When Ti₄InSbN₂ (P-6m2, No. 187) is calculated with r2SCAN, the spectral extent of optical hyperbolicity is 0.00 eV and the average interband dielectric loss factor ε″ over the 800–2500 nm band is 35.

We ran r2SCAN+rVV10 on Ca3PbBr8 (P63mc) and found that its ⟨q_Bader⟩(Ca) is 1.56 e, its ⟨q_Bader⟩(Pb) is 1.22 e and its ⟨q_Bader⟩(Br) is -0.74 e.

When TaPd₆Ag₃ (P2₁/m, No. 11) is calculated with r2SCAN, the enthalpy of formation is -0.23 eV atom⁻¹.

We ran r2SCAN on Nb12AuGa3 (Pmmm) and found that its magnetic moment is 0.06 μB per atom.

We ran r2SCAN on LuBiO₄ (P2₁/c, No. 14) (remark: elastically unstable) and found that its elastic modulus c44 is 59.8 GPa, its elastic modulus c55 is 60.8 GPa, its elastic modulus c66 is -11.5 GPa, its elastic modulus c15 is 38.2 GPa, its elastic modulus c25 is 32.5 GPa and its elastic modulus c35 is 20.2 GPa.

We ran r2SCAN on Fe₃Rh₄Cu (R-3m, No. 166) and found that its Js is 1.51 T and its Fermi-level spin polarization is -45 %.

When YRh4In6 (I-42m) is calculated with r2SCAN, the reflectance at 450 nm is 44 %, the reflectance at 550 nm is 52 %, the reflectance at 633 nm is 58 % and the reflectance at 650 nm is 58 %.

When Ti3MnRu2Al3 (P-62m) is calculated with r2SCAN, the colour parameter L* is 81, the CIE 1976 a* coordinate is -2, the b* coordinate in CIELAB colour space is 2 and the metric chroma C*ab is 3.